Computed values

Calculations on Rb2IrAgH6 in P-3m1 with DFT (r2SCAN) yield a H 1s orbital occupancy per atom of 1.3 and a barycentre of the filled part of the H 1s band referenced to the valence band edge E$_v$ of -2.78 eV.
Calculations on Li1 O1 Sc1 Se1 in No. 119 with hybrid DFT (HSE06) yield a calculated minimum vertical gap between the valence and conduction bands of 2.65 eV and a bandgap calculated with spin–orbit coupling (SOC) of 1.83 eV.
With DFT (r2SCAN), we obtain for Ga8 Ir1 Sc2 in No. 123 a Ga 4p orbital occupancy per atom of 2.1 and a centroid of the occupied Ga 4p PDOS (E$_F$ = 0) of -4.01 eV.
With DFT (r2SCAN), we obtain for HfZr3Ni2 in P4mm an EFG V$_{zz}$ (Hf) of 9.00 ×10²¹ V/m², an EFG asymmetry parameter η at the Hf site of 0.06, a Hf quadrupolar coupling constant C$_Q$ (absolute value) of 733 MHz and a highest-frequency Hf NQR line of 157 MHz.
Calculations on La1 Ni1 Sn1 in No. 189 with DFT (r2SCAN) yield a CIE L* of 77, an a* (CIELAB colour) of 1, a CIE b* of -3 and a chroma (C*$_{ab}$) of 3.
Calculations on GdYZn2As2O2 in P4mm with DFT (r2SCAN) yield a mean atoms-in-molecules (AIM) charge on Gd of 2.05 e, a mean atoms-in-molecules (AIM) charge on Y of 2.15 e, a mean atoms-in-molecules (AIM) charge on Zn of 0.51 e, a mean atoms-in-molecules (AIM) charge on As of -1.22 e and a mean atoms-in-molecules (AIM) charge on O of -1.40 e.
With DFT (r2SCAN), we obtain for Au3 Pd4 Ti2 in No. 12 an absorptive part of the interband relative permittivity at 3 eV of 33 and an absorptive part of the interband relative permittivity at 5 eV of 5.3.
With DFT (r2SCAN), we obtain for antiperovskite Mn3PtN in Pm-3m a shortest Mn–N distance of 2.00 Å and a shortest Mn–Pt distance of 2.82 Å.